Simulation summary

Nb2CuC (space group No. 194)
functional: SevenNet-l3i5 (machine-learned potential)
remark: without LO-TO splitting
maximum zone-center phonon frequency (no LO-TO splitting): 478 1/cm

Hf4RhIn (space group P4/mmm)
functional: GGA-PBEsol
lowest zone-center optical phonon frequency (negative if imaginary): 57.04 1/cm